DFT results

MN15-L predicts that VSi2C3 (space group Cmc2_1) (Cmc21 ordered phase, 44% dissimilar pairs) has a density of states within about 0.4 eV of the Fermi energy of 0.236 states/eV per atom, an electron spin polarization in an energy window around E_F of 99.81 % and a highest spin magnetic moment among all atomic sites of 1.057 μ_B. PBEsol predicts that PbZrO3 (space group P4mm) has a calculated lowest direct band-gap energy E_dir of 2.582 eV. r2SCAN predicts that GaAl5P4As2 (space group Cm) (+1% biaxial strain in the (001) plane) has a maximum distance from P to its first-shell neighbors of 2.410 angstrom and a strain component in the direction normal to (001) of -0.774 %. PBEsol predicts that Ti3Mo2Ru5 (space group P4/mmm) has a bulk elastic modulus of 260 GPa. LDA gives Ba2CuF6 (space group I4/mmm) a calculated band-gap energy of 0.00 eV. LDA gives C4H10Br2CuN10 (space group P-1) (pressurized to 4 GPa) (remark: doubtful) a m_e* of 3.68 m_0. PBEsol gives ZrMoSn2S8 (space group C2/m) a formation enthalpy of -0.70 eV/atom. SCAN+rVV10 gives BeHg3Te4 (space group I-42m) a volume of 30.4 Å³/atom. r2SCAN+D3(BJ) gives tetragonal CHN (space group I4mm) (at 1 GPa) a volume of 11.6 Å³/atom. LDA gives CrAl2 (space group Pnma) (NM calculation) a density of states within about 0.4 eV of the Fermi energy of 0.949 states/eV per atom. PET-OMat-S (machine-learned potential) predicts that MgZn5Se2Te4 (space group P3m1) has a volume of 28.3 Å³/atom. r2SCAN+D3(BJ) gives C30H32N2O2 (space group P-1) a lattice parameter along the a axis of 7.383 angstrom, a c of 9.870 angstrom, a ρ of 1.352 g/cm³, an average nearest-neighbour interatomic distance of 1.150 angstrom, a shortest H nearest-neighbour distance of 1.080 angstrom and a maximum distance from H to its first-shell neighbors of 1.096 angstrom.